Task: estimate the GGA-PBEsol result for a sheet of TiZrHfSe6 (in-plane εxx = εyy = -2.4%).
Answer: mean density of states in a window of roughly ±0.2 eV centred on EF 0.205 states/eV per atom, strain-induced change in total energy 11.72 meV/atom and mean in-plane 2D stress (positive = tensile) -2.096 N/m

Q: What does HSE give for HfZrGe2O8 (space group Amm2)?
A: The calculated VBM–CBM gap is 2.60 eV.

Q: What does GGA-PBEsol give for SnPbCs2I6 (space group P4/m) (-3% (001) biaxial strain)?
A: The cell volume per atom is 44.2 Å³/atom.

Q: What does RPBE give for ordered Cd0.5Zn0.5Al2O4 (space group F-43m)?
A: The formation energy is -2.37 eV per atom.

Q: What does EAM (force field) give for Cu2AgPt (space group R3m)?
A: The cell volume per atom is 13.9 Å³/atom.

Task: estimate the r2SCAN+D4 result for ordered Cd0.75Zn0.25Se (space group P21) (remark: doubtful: it includes the strain energy of another functional's geometry).
Answer: formation energy -0.75 eV per atom

Q: What does GGA-PBEsol give for InZnLu6C2 (space group P4/mmm) (shear strain of +1.5% between the [001] and [110] directions)?
A: The average nearest-neighbor distance is 2.542 Å, the minimum first-shell coordination distance d_min of In is 3.323 Å and the distance from In to its farthest first-shell neighbor is 3.357 Å.

Q: What does GGA-PBEsol give for BiLi2AsF12 (space group P-1)?
A: The electron effective mass is 1.94 m_0.

Task: estimate the MACE-MPA-0 (machine-learned potential) result for MnCuSb (space group I-4m2) (-2% (001) biaxial strain).
Answer: strain-induced change in total energy 4.181 meV/atom and direction-averaged in-plane stress σip (positive for tension) -1.761 GPa

Task: estimate the PBE+D3(BJ) result for lanthanum oxide (La2O3) (space group P6/mmm) (initially P-62m).
Answer: energy relative to the P-3m1 phase 286.6 meV/atom

Task: estimate the GGA-PBE result for Sr2RuNbO6 (space group I4/m) (+0.75% biaxial strain in the (001) plane).
Answer: magnetization M 0.08 μ_B/atom

Task: estimate the GGA-PBEsol result for TaBiSr2O6 (space group Amm2) (remark: doubtful).
Answer: orientationally averaged effective hole mass (harmonic average) 2.142 m_0